1. Y6HfTiO2 in P4/mmm, (1,1) superlattice: DFT (PBEsol) mean density of states in a window of roughly ±0.4 eV centred on EF 1.161 states/eV per atom
2. W3Pb in Pm-3n: SCAN mean density of states in a window of roughly ±0.4 eV centred on EF 0.536 states/eV per atom
3. Ba2ZrNbO6 in Pmma, (2,2) superlattice: SCAN+rVV10 mean density of states in a window of roughly ±0.4 eV centred on EF 0.159 states/eV per atom
4. 1T-TaS2: rVV10 mean density of states in a window of roughly ±0.4 eV centred on EF 0.492 states/eV per atom
5. YPtNiIn in P6_3mc: vdW-DF-C09 mean density of states in a window of roughly ±0.4 eV centred on EF 0.609 states/eV per atom
6. CuPdSn in I4/mmm: r²SCAN+SOC mean density of states in a window of roughly ±0.4 eV centred on EF 0.363 states/eV per atom
7. GdZn2SiGe in P4/mmm, (1,1) superlattice: BEEF-vdW mean density of states in a window of roughly ±0.4 eV centred on EF 0.654 states/eV per atom, spin polarization around the Fermi energy -51.68 %, largest local spin magnetic moment μ_spin 6.711 μ_B
8. Nb2B3 in Cmcm: DFT (LDA) mean density of states in a window of roughly ±0.4 eV centred on EF 0.289 states/eV per atom